Cd3Zn4Te7 (P1), neutral Te vacancy (site 2 of 7), 42-atom cell by r2SCAN meta-GGA -> calculated widest band gap in the vicinity of the Fermi level 1.702 eV, calculated HOMO-LUMO energy gap ΔE_HL 1.702 eV